DFT results

[DFT-LDA] orthorhombic TiNiAl2 (space group No. 26): D(E) averaged from about 0.2 eV below to about 0.2 eV above EF = 0.771 states/eV per atom
[SCAN] monoclinic PtPdGeSi (space group No. 6), uniaxial strain ε = +2.4% along [100]: D(E) averaged from about 0.2 eV below to about 0.2 eV above EF = 0.252 states/eV per atom, strain energy Es = 3.814 meV atom⁻¹, applied uniaxial stress (σ > 0 for tension) = 3.573 GPa
[LAK] tetragonal MoVAl (space group No. 107): D(E) averaged from about 0.2 eV below to about 0.2 eV above EF = 0.453 states/eV per atom, mean Fermi velocity ⟨vF⟩ = 3.083 10⁵ m/s
[DFT (PBE)] SnCdZn2O4 (space group P3m1) (remark: doubtful): D(E) averaged from about 0.2 eV below to about 0.2 eV above EF = 0.055 states/eV per atom
[LAK] WMo2Al (space group Ama2): D(E) averaged from about 0.2 eV below to about 0.2 eV above EF = 0.438 states/eV per atom
[DFT-LDA] monoclinic Ni3Al4 (space group No. 12), uniaxial strain ε = -0.5% along [010]: D(E) averaged from about 0.2 eV below to about 0.2 eV above EF = 0.481 states/eV per atom, strain energy Es = 0.133 meV atom⁻¹, applied uniaxial stress (σ > 0 for tension) = -0.508 GPa
[r2SCAN meta-GGA] rhombohedral AuGaTe2 (space group No. 166), P = 4 GPa: D(E) averaged from about 0.2 eV below to about 0.2 eV above EF = 0.454 states/eV per atom, mean Fermi velocity ⟨vF⟩ = 8.801 10⁵ m/s
[LDA+U] CuGaO2 (space group P3m1), on the lattice of CuAlO2 (remark: doubtful): D(E) averaged from about 0.2 eV below to about 0.2 eV above EF = 0.220 states/eV per atom
[WC] tetragonal Zr2Fe4SnC (space group No. 123) (remark: doubtful): D(E) averaged from about 0.2 eV below to about 0.2 eV above EF = 0.288 states/eV per atom
[DFT (PBEsol)] tetragonal IrAl2 (space group No. 123), uniaxial strain ε = +1.5% along [110]: D(E) averaged from about 0.2 eV below to about 0.2 eV above EF = 0.327 states/eV per atom, mean Fermi velocity ⟨vF⟩ = 8.338 10⁵ m/s, strain energy Es = 1.221 meV atom⁻¹, applied uniaxial stress (σ > 0 for tension) = 1.597 GPa
[DFT (PBEsol)] orthorhombic ZrNiSi2 (space group No. 31): D(E) averaged from about 0.2 eV below to about 0.2 eV above EF = 0.304 states/eV per atom
[RPBE] NaFeSn (space group P63/mmc) (remark: not the ground state): D(E) averaged from about 0.2 eV below to about 0.2 eV above EF = 1.200 states/eV per atom, spin polarisation of the electronic states near the Fermi level = -71.15 %, maximum local spin moment = 2.720 μ_B